First-principles data

aqueous-phase HF2⁻ attack cleaving the Zr–N linkage of the ZrF3-NHZr(OH)3 cluster representing an oxidized zirconium nitride surface, 3 addl. explicit H2O, 1 M etchant, alt. path (not lowest found), ligand association at the metal first / LC-ωPBE-D3(BJ)/SMD//B3LYP-D4 (remark: this method missed its lab check; the metal has fewer neighbors than in many solids, so may react far more easily than its film; the metal may hold too few waters; ωB97M-V's barriers on metals are below measured ones; forms with a further bridge, which can be much lower, were left out) / Gibbs energy barrier at 25 °C (largest rise from the reactants or any minimum reached first): 94.8 kJ/mol
CH3N(CH3)CH2C(CH3)O on Cu(111) / detailed balance with unit sticking on r2SCAN+rVV10//rev-vdW-DF2 (remark: the same calculation in rev-vdW-DF2 missed its lab check on binding energies) / log10 of the desorption rate constant in s⁻¹ (200 °C): 5.9 / log10 of the desorption rate constant in s⁻¹ (300 °C): 8.0 / log10 of the desorption rate constant in s⁻¹ (400 °C): 9.4
gas-phase dissociative electron attachment e⁻ + SiH2(OEt) → SiH(OEt)⁻ + H / PBE0-D3(BJ)//ωB97X-D3(BJ) (remark: not checked against measurements) / thermochemical threshold energy at 0 K: 1.89 eV
diffusion of the Al vacancy along the coincidence interface of NiAl(110) with Si-terminated 3C-SiC(111), 10:14 coincidence cell, rotation angle 10.9°, SiC strained by 1.4% and -0.6% / r2SCAN (remark: this method missed its lab check; an idealized interface) / migration barrier (along [001]): 1.96 eV / migration barrier (along [1-10]): 1.79 eV / migration barrier in the easiest direction minus the bulk's: -0.20 eV / migration barrier in the easiest direction minus the bulk's, plus the segregation energy: -0.76 eV
wurtzite GaN with Sc on 33.3% of the cation sites, (0001) film at -2% biaxial strain, one quasi-random Ga32Sc16N48 cell, single domain / LDA (remark: the same calculation in r2SCAN+rVV10 missed its lab check) / piezoelectric constant d33,f of a clamped film (along its normal): 3.98 pm/V
aqueous conversion of [Hf(C3H6NO2)(OH)3(H2O)] (distorted octahedral, singlet, ligand bound by 1 amine N and 1 carboxyl O) to [Hf(C3H6NO2)(OH)3(H2O)2] (capped trigonal prismatic, singlet, ligand bound by 1 amine N and 1 carboxyl O), balanced by liquid water; ligand, in any protonation state: L-alaninate / PBE0-D3(BJ)/SMD//B3LYP-D4 with no outer waters (remark: not checked against measurements) / standard Gibbs energy change at 25 °C: 34.2 kJ/mol
monoclinic InGaZnO4 (No. 10), substitutional Al impurity at the Ga site paired with a Ga vacancy (AlGa–VGa), Ga and Zn ordered in rows, charge -2, spin 1/2, about Cs symmetry, nucleus: O with 1 Al at 1.81 Å and 2 Zn at 1.90 Å, 2.57 Å from the atom with the most spin / PBEsol on HSE06 geometries / isotropic ¹⁷O hyperfine coupling a: -20.9 MHz / axial ¹⁷O hyperfine coupling b (A∥ = a + 2b): -33.6 MHz / quadrupole coupling eQVzz/h of ¹⁷O: 2.99 MHz / net spin on the atom (in its Voronoi cell): 0.219 electrons
Li2AgIn (F-43m) / RPBE + Boltzmann transport (remark: the same calculation in r2SCAN missed its lab check) / phonon-limited resistivity at 295 K: 9.73 μΩ cm / phonon-limited resistivity at 373 K: 12.5 μΩ cm / phonon-limited resistivity at 673 K: 23.0 μΩ cm
unsupported (111) nanosheet comprising 5 cationic layers of orthorhombic Pca21-Hf0.5Zr0.5O2, polar axis c, Hf and Zr in alternate planes, at -3% biaxial strain, bare, faces named by its polarization as cut / PBEsol on r2SCAN+rVV10 geometries (remark: not checked against measurements; the film left that phase as it relaxed, and what it became depends on the search) / excess energy per surface area (mean of both faces, relative to the equally strained crystal): 1.065 J/m² / energy relative to the bulk monoclinic (P21/c) phase without strain: 410.4 meV per cation / vacuum level at the polarization's positive face minus that at its negative face: 0.35 eV
an isolated pair of neutral Si and Cl atoms, lowest electronic state found, classical scattering by the repulsive part of the potential, by centre-of-mass energy / scalar-relativistic CCSD(T) (remark: not checked against measurements) / momentum-transfer cross section (at 100 eV): 3.16 Å² / momentum-transfer cross section (at 300 eV): 1.67 Å² / momentum-transfer cross section (at 1000 eV): 0.745 Å² / momentum-transfer cross section (at 3000 eV): 0.310 Å²
SiHI3* ⟶ SiHI2* + I* dissociation on the mixed Ru/Si-terminated (110) facet of RuSi (CsCl type) / optB88-vdW//rev-vdW-DF2 (remark: the same calculation in rev-vdW-DF2 missed its lab check; it probably has a faster way to split; DFT didn't follow the whole path) / activation barrier from the adsorbed reactant: 0.09 eV / energy of the transition state relative to the gas-phase reactant: -1.06 eV
MoOCl4/a-SiO2 with 4.1 surface Si-CH3 groups per nm², not dissociated, surface concentration 0.69E14 cm-2 / HSE06-D3//r2SCAN+rVV10 (remark: not checked against measurements; one small patch, and a learned potential made the glass) / adsorption energy (negative if bound): -0.75 eV